r2SCAN meta-GGA gives a free-standing (111) slab, 1.19 nm thick, of gold in Fm-3m (5 atomic layers, with 6.8 F atoms/nm² adsorbed in an ordered layer on the top face) (remark: this method missed its lab check on elements' work functions) a (Φ_top + Φ_bottom)/2 of 6.23 eV. rev-vdW-DF2//r2SCAN+rVV10 gives initially bare NiSi(010), in the setting Pnma, whose b is the shortest axis, after adsorbing 0.9 S per nm² (1.13 nm² cell) (remark: a rebuilt layer, which a real surface needn't reach; the starting surface has a lower form) a work function of 5.02 eV and a shift in work function (ΔΦ) caused by the surface modification of 0.15 eV. RPBE//r2SCAN+rVV10 gives Ta(110) slab, initially bare, with Cl surface coverage of 6.5 atoms per square nanometre (0.92 nm² cell) (remark: r2SCAN+rVV10 missed its lab check on level shifts) a work function of 3.91 eV and a shift in work function (ΔΦ) caused by the surface modification of -0.72 eV. r2SCAN meta-GGA predicts that a free-standing (110) slab, 3.11 nm thick, of copper dialuminide in I4/mcm (29 atomic layers, both faces Al-terminated and cut 1.35 Å above the next Al layer, with 4.9 H atoms/nm² adsorbed in an ordered layer on the top face) (remark: this method missed its lab check on elements' work functions) has a (Φ_top + Φ_bottom)/2 of 4.37 eV. RPBE on rescaled PBEsol geometries gives a free-standing (0001) slab, 0.79 nm thick, of cobalt in P63/mmc (4 atomic layers, with 9.6 F atoms/nm² adsorbed in an ordered layer on the top face) (remark: this method missed its lab check on elements' work functions) a (Φ_top + Φ_bottom)/2 of 5.33 eV. rev-vdW-DF2 predicts that O adlayer on the Ir(100) surface (1.19 nm² cell) has a φ (coverage 7.6 nm⁻²) of 6.65 eV, a Δq_Bader per adsorbate (mean, negative for electron gain) at 7.6 nm⁻² of -0.69 e, a φ (coverage 10.1 nm⁻²) of 7.13 eV, a Δq_Bader per adsorbate (mean, negative for electron gain) at 10.1 nm⁻² of -0.66 e, a φ (coverage 13.4 nm⁻²) of 7.54 eV and a Δq_Bader per adsorbate (mean, negative for electron gain) at 13.4 nm⁻² of -0.63 e. RPBE on rescaled r2SCAN geometries predicts that a free-standing (100) slab, 1.16 nm thick, of trimolybdenum silicide in Pm-3n (9 atomic layers, both faces Mo/Si-terminated) (remark: this method missed its lab check on elements' work functions) has a work function of 4.43 eV. r2SCAN+rVV10 predicts that Rh(111) slab, initially bare, with O surface coverage of 8.0 atoms per square nanometre (0.75 nm² cell) (remark: r2SCAN+rVV10's magnetism here may be an artefact; this method missed its lab check on level shifts) has a work function of 6.29 eV and a shift in work function (ΔΦ) caused by the surface modification of 1.04 eV. r2SCAN meta-GGA gives a free-standing (01-12) slab, 0.63 nm thick, of intermetallic Pt2Al3 in P-3m1 (9 atomic layers) (remark: this method missed its lab check on elements' work functions) a work function of 4.53 eV. rev-vdW-DF2//r2SCAN+rVV10 gives initially bare Mo(211), after adsorbing 8.3 S per nm² (0.97 nm² cell) (remark: a rebuilt layer, which a real surface needn't reach; r2SCAN+rVV10 missed its lab check on level shifts; r2SCAN+rVV10's magnetism here may be an artefact) a work function of 5.09 eV and a shift in work function (ΔΦ) caused by the surface modification of 0.74 eV. RPBE on rescaled r2SCAN geometries predicts that a free-standing (0001) slab, 0.71 nm thick, of tungsten carbide in P-6m2 (5 atomic layers, both faces W-terminated, with 6.8 H atoms/nm² adsorbed in an ordered layer on the top face) (remark: this method missed its lab check on elements' work functions) has a (Φ_top + Φ_bottom)/2 of 4.46 eV. rev-vdW-DF2 predicts that η2-CuAl(001) (Al/Cu-terminated, axes b < c < a) with a NH adlayer (1.23 nm² cell) (remark: the surface itself rearranges) has a φ (coverage 8.1 nm⁻²) of 3.06 eV, a Δq_Bader per adsorbate (mean, negative for electron gain) at 8.1 nm⁻² of -1.51 e, a φ (coverage 9.7 nm⁻²) of 3.02 eV and a Δq_Bader per adsorbate (mean, negative for electron gain) at 9.7 nm⁻² of -1.49 e. PBEsol on rescaled r2SCAN geometries predicts that a free-standing (110) slab, 3.95 nm thick, of osmium monosilicide in Pm-3m (19 atomic layers) (remark: this method missed its lab check on elements' work functions) has a work function of 5.14 eV. rev-vdW-DF2 predicts that Me-amd-covered Al/Ru-terminated RuAl(110) (1.77 nm² cell, Me-amd: N,N'-dimethylacetamidinate) has a φ (coverage 0.6 nm⁻²) of 4.20 eV, a Δq_Bader per adsorbate (mean, negative for electron gain) at 0.6 nm⁻² of -0.36 e, a φ (coverage 1.1 nm⁻²) of 3.73 eV, a Δq_Bader per adsorbate (mean, negative for electron gain) at 1.1 nm⁻² of -0.41 e, a φ (coverage 1.7 nm⁻²) of 3.39 eV and a Δq_Bader per adsorbate (mean, negative for electron gain) at 1.7 nm⁻² of -0.44 e. RPBE on rescaled r2SCAN geometries predicts that a freestanding [001]-oriented nanowire, 0.77 nm in diameter, of intermetallic Al3Hf in I4/mmm (D022 structure, 24 atoms per repeat, as Al18Hf6) (remark: this method missed its lab check on elements' work functions; partly reconstructed from the ideal cut) has a work function of 3.67 eV. r2SCAN meta-GGA gives a free-standing (10-11) slab, 1.78 nm thick, of titanium in P63/mmc (16 atomic layers, both faces Ti-terminated and cut 0.37 Å above the next layer) (remark: this method missed its lab check on elements' work functions; magnetic here, unlike the bulk, perhaps spuriously) a work function of 4.02 eV. rev-vdW-DF2 predicts that layer of C adatoms on the Al-terminated (10-11) surface of Ni2Al3 (1.21 nm² cell) has a φ (coverage 0.8 nm⁻²) of 4.01 eV, a Δq_Bader per adsorbate (mean, negative for electron gain) at 0.8 nm⁻² of -2.85 e, a φ (coverage 4.1 nm⁻²) of 4.93 eV and a Δq_Bader per adsorbate (mean, negative for electron gain) at 4.1 nm⁻² of -2.79 e. RPBE//r2SCAN+rVV10 predicts that cubic-phase TaN (100) surface, bare before adsorption, with 1.3 × 10¹⁴ H atoms/cm² adsorbed (0.77 nm² cell) (remark: the starting surface has a lower form) has a work function of 3.40 eV and a shift in work function (ΔΦ) caused by the surface modification of 0.46 eV. rev-vdW-DF2 predicts that an adlayer of Cp on Al-terminated D023-ZrAl3(110) (1.47 nm² cell) has a φ (coverage 2.7 nm⁻²) of 4.08 eV, a Δq_Bader per adsorbate (mean, negative for electron gain) at 2.7 nm⁻² of -0.78 e, a φ (coverage 3.4 nm⁻²) of 4.06 eV, a Δq_Bader per adsorbate (mean, negative for electron gain) at 3.4 nm⁻² of -0.76 e, a φ (coverage 4.1 nm⁻²) of 4.09 eV and a Δq_Bader per adsorbate (mean, negative for electron gain) at 4.1 nm⁻² of -0.75 e. r2SCAN on rescaled PBEsol geometries predicts that a free-standing 1.8 nm thick (111) film of Ni in Fm-3m (9 atomic layers) (remark: this method missed its lab check on elements' work functions) has a work function of 4.86 eV. rev-vdW-DF2 predicts that layer of O adatoms on the Al-terminated (100) surface of NiAl (1.0 nm² cell) (remark: lies above a mixture of thinner and denser layers in rev-vdW-DF2) has a φ (coverage 4.0 nm⁻²) of 5.12 eV and a Δq_Bader per adsorbate (mean, negative for electron gain) at 4.0 nm⁻² of -1.61 e. RPBE on rescaled r2SCAN geometries gives a free-standing 0.82 nm diameter [0001] nanowire of Pd2Al3 in P-3m1 (17 atoms per repeat, as Al10Pd7) (remark: this method missed its lab check on elements' work functions) a work function of 4.29 eV. PBEsol on rescaled r2SCAN geometries predicts that a free-standing 1.75 nm thick (110) film of HfN in Fm-3m (11 atomic layers) (remark: this method missed its lab check on elements' work functions) has a work function of 3.79 eV. r2SCAN meta-GGA predicts that a free-standing 1.13 nm thick (101) film of W2N in I41/amd (18 atomic layers, both faces W-terminated and cut 0.94 Å above the next N/W layer) (remark: this method missed its lab check on elements' work functions; magnetic here, unlike the bulk, perhaps spuriously) has a work function of 4.55 eV. PBEsol on rescaled r2SCAN geometries predicts that a free-standing 1.34 nm thick (0001) film of Re in P63/mmc (6 atomic layers) (remark: this method missed its lab check on elements' work functions) has a work function of 5.03 eV. r2SCAN meta-GGA predicts that a free-standing (111) slab, 0.43 nm thick, of rhodium aluminide in Pm-3m (5 atomic layers, both faces Al-terminated) (remark: this method missed its lab check on elements' work functions) has a work function of 4.64 eV. RPBE on rescaled r2SCAN geometries gives a freestanding [0001]-oriented nanowire, 0.45 nm in diameter, of intermetallic Al3Ir in P63/mmc (8 atoms per repeat, as Al6Ir2) (remark: this method missed its lab check on elements' work functions; partly reconstructed from the ideal cut; run without spin, though it may be magnetic) a work function of 4.04 eV. r2SCAN meta-GGA gives a free-standing 1.86 nm diameter [100] nanowire of TaAs in I41md (54 atoms per repeat, as Ta27As27) (remark: this method missed its lab check on elements' work functions; partly reconstructed from the ideal cut; magnetic here, unlike the bulk, perhaps spuriously) a work function of 4.23 eV. r2SCAN meta-GGA gives a free-standing 0.43 nm thick (111) film of OsAl in Pm-3m (5 atomic layers, both faces Al-terminated) (remark: this method missed its lab check on elements' work functions; magnetic here, unlike the bulk, perhaps spuriously) a work function of 4.71 eV. r2SCAN meta-GGA predicts that a free-standing (110) slab, 1.14 nm thick, of copper in Fm-3m (9 atomic layers, with 5.5 Cl atoms/nm² adsorbed in an ordered layer on the top face) (remark: this method missed its lab check on elements' work functions) has a (Φ_top + Φ_bottom)/2 of 5.15 eV. RPBE on rescaled r2SCAN geometries predicts that a free-standing (111) slab, 1.19 nm thick, of silver in Fm-3m (5 atomic layers, with 6.9 N atoms/nm² adsorbed in an ordered layer on the top face) (remark: this method missed its lab check on elements' work functions) has a (Φ_top + Φ_bottom)/2 of 5.11 eV.